Calculated properties

compound & case & theory & remark & dissociation energy at 0 K [eV] \\
\hline
gas-phase dissociation CuF(hfac)⁻ → CuF⁻ + hfac & hfac: hexafluoroacetylacetonato & ωB97M-V//ωB97X-D3(BJ) & not checked against measurements & 5.11 \\
the gas-phase dissociation Ti(NMe2)3⁺ → Ti(NMe2)2 + NMe2⁺ (rearranged) & - & ωB97M-V//ωB97X-D3(BJ) & not checked against measurements & 3.57 \\
gas-phase dissociation NbCl4(NEtMe)⁻ → NbCl4⁻ + NEtMe & - & ωB97M-V//ωB97X-D3(BJ) & not checked against measurements & 2.46 \\
the gas-phase dissociation W(PF3)4⁺ → W(PF3)3⁺ + PF3 & - & ωB97M-V//ωB97X-D3(BJ) & not checked against measurements & 1.66 \\
gas-phase dissociation La(NEtMe)2(OH)⁻ → La(NEtMe)2 + OH⁻ & - & ωB97M-V//ωB97X-D3(BJ) & not checked against measurements & 3.90 \\
gas-phase dissociation SiCpF2⁻ → SiF2 + Cp⁻ & - & ωB97M-V//ωB97X-D3(BJ) & not checked against measurements & 1.40 \\
gas-phase dissociation RhCp(CO)(NCMe)⁻ (rearranged) → RhCp(NCMe)⁻ + CO & NCMe: acetonitrile & ωB97M-V//ωB97X-D3(BJ) & not checked against measurements; the ion may have a lower form & 1.00 \\
the gas-phase dissociation ScH(OiPr)2⁺ (rearranged) → ScH(OiPr) + OiPr⁺ (rearranged) & - & ωB97M-V//ωB97X-D3(BJ) & not checked against measurements & 3.34 \\